Simulation summary

r2SCAN+rVV10 run on Si(110) slab with H atoms on the remaining surface sites, band of the Si-H stretch of SiH bonded to Ge and two Si (one mode per cell) at the reacting site after the step Cl* + H* → HCl(g) (at two bonded surface atoms (Ge-Cl and Ge-H)), 1.3 nm² supercell (remark: not checked against measurements; this method's intensities are noisy on Si and Ge, and weak ones by twofold or more; the product may have lower forms) finished: absolute IR intensity A per cell (E-field perpendicular to the surface) = 4.8 km/mol
HSE06-D3(BJ) run on β-Si3N4(0001) with 6.0 NH2/nm² and 6.0 NH/nm², band of the umbrella of CH3 bonded to Si (2 modes per cell) at the reacting site after the step N-H* + SiMe3Cl → N-SiMe2Cl* + CH4, 1.5 nm² supercell (remark: not checked against measurements; the product may have lower forms) finished: absolute IR intensity A per cell (E-field perpendicular to the surface) = 11 km/mol
r2SCAN+rVV10 run on pristine Ru(0001) slab, band of the antisymmetric deformation of CH3 bonded to three Ru (the higher in wavenumber of 2 such; one mode per cell) at the reacting site before the step Me* + H* → CH4 (earlier: CH4 dissociates at a bond to H), 1.0 nm² supercell (remark: not checked against measurements) finished: absolute IR intensity A per cell (E-field perpendicular to the surface) = 0.0 km/mol
DFT-PBEsol run on hydroxylated m-HfO2(-111) with 2.3 terminal and 2.3 bridging OH groups per nm², band of the torsion of OH bonded to Hf (mixed with the Hf-O stretch of OH bonded to Hf; 4 modes per cell) at the reacting site before the step O-H* + HfI4 → O-HfI3* + HI, 1.3 nm² supercell (remark: not checked against measurements; less sure, as it couples to atoms that were held; rough, from few k-points) finished: in-plane IR intensity per cell (x + y) = 320 km/mol
r2SCAN+rVV10 run on α-cristobalite SiO2(101) with a single-silanol density of 4.9 nm⁻², band of the antisymmetric Mo-Cl stretch of Cl bonded to Mo (one mode per cell) at the reacting site after the step O-MoCl4* + H2O → O-MoCl3(OH)* + HCl (earlier: MoCl5 binds at O-H and loses Cl as HCl), 1.6 nm² supercell (remark: not checked against measurements; the product may have lower forms; less sure, as it couples to atoms that were held) finished: absolute IR intensity A per cell (E-field perpendicular to the surface) = 4.8 km/mol
DFT-PBEsol run on bixbyite In2O3(111) hydroxylated to 3.4 bridging OH groups per nm², band of the rock of CH3 bonded to Si (the highest in wavenumber of 3 such; 3 modes per cell) at the reacting site after the step O-H* + SiMe3(NMe2) → O-SiMe3* + HNMe2, 1.8 nm² supercell (remark: not checked against measurements; the product may have lower forms; rough, from few k-points) finished: in-plane IR intensity per cell (x + y) = 250 km/mol
DFT-PBEsol run on hydroxylated α-Al2O3(0001) (15.3 bridging OH/nm²), band of the O-H stretch of OH bonded to two Al (the higher in wavenumber of 2 such; 3 modes per cell) at the reacting site before the step O-H* + SiCl4 → O-SiCl3* + HCl, 1.4 nm² supercell (remark: not checked against measurements; rough, from few k-points) finished: in-plane IR intensity per cell (x + y) = 15 km/mol
DFT-PBEsol run on hydroxylated MgO(111), with 13.1 bridging OH per nm², band of the rock of CH3 bonded to Si (mixed with the antisymmetric Si-C stretch of CH3 bonded to Si; the 3rd highest in wavenumber of 3 such; 2 modes per cell) at the reacting site after the step O-H* + SiMe3(NMe2) → O-SiMe3* + HNMe2, 0.9 nm² supercell (remark: not checked against measurements; the product may have lower forms) finished: absolute IR intensity A per cell (E-field perpendicular to the surface) = 0.1 km/mol
DFT-PBEsol run on GaN(0001), with H on three in four of the top Ga atoms, band of the bend of GaH bonded to three N (9 modes per cell), 1.0 nm² supercell (remark: not checked against measurements; the slab has an unscreened polarization field; rough, from few k-points) finished: in-plane IR intensity per cell (x + y) = 3800 km/mol
rev-vdW-DF2 run on hydroxylated monoclinic ZrO2(-111) (bridging OH density 4.5 nm⁻²), band of the bend of OH bonded to two Zr (the 3rd highest in wavenumber of 4 such; one mode per cell) at the reacting site after the step O-H* + MoO2Cl2 → O-MoO2Cl* + HCl, 1.3 nm² supercell (remark: not checked against measurements; the product may have lower forms) finished: absolute IR intensity A per cell (E-field perpendicular to the surface) = 5.3 km/mol
rev-vdW-DF2 run on NH2/H-terminated AlN(10-10) (one NH2 on each surface Al, one H on each surface N), band of the rock of CH3 bonded to N (mixed with the antisymmetric N-C stretch of CH3 bonded to N; the 2nd highest in wavenumber of 3 such; 10 modes per cell) at the reacting site after the step N-H* + Hf(NMe2)4 → N-Hf(NMe2)3* + HNMe2, 0.9 nm² supercell (remark: not checked against measurements; the product may have lower forms) finished: absolute IR intensity A per cell (E-field perpendicular to the surface) = 8.1 km/mol
DFT-PBEsol run on Ge(100)-(2×1), with one H on each dimer atom, band of the skeletal bend at N bonded to two C and Hf (mixed with the torsion of CH3 bonded to C; skeletal bend at Hf bonded to Ge and three N; the 3rd highest in wavenumber of 3 such; one mode per cell) at the reacting site after the step Ge-H* + Hf(NEtMe)4 → Ge-Hf(NEtMe)3* + HNEtMe, 1.3 nm² cell (remark: not checked against measurements; the product may have lower forms; rough, from few k-points) finished: in-plane IR intensity per cell (x + y) = 14 km/mol
rev-vdW-DF2 run on bare Cu(111), band of the rock of CH3 bonded to C (mixed with the C-C stretch of CH3 bonded to C; one mode per cell) at the reacting site after the step EtSH → SEt* + H* (EtSH dissociates at a bond to H), 0.9 nm² cell (remark: not checked against measurements; the product may have lower forms) finished: absolute IR intensity A per cell (E-field perpendicular to the surface) = 3.6 km/mol
DFT-PBEsol run on Si0.5Ge0.5(100), with OH on each dimer's Si and H on its Ge, on alternate sides of the row, band of the Si-O stretch of OH bonded to Si (mixed with the bend of OH bonded to Si; motion of the slab's own bonds; the lower in wavenumber of 2 such; 4 modes per cell), 1.2 nm² cell (remark: not checked against measurements; one random arrangement of the alloy) finished: absolute IR intensity A per cell (E-field perpendicular to the surface) = 290 km/mol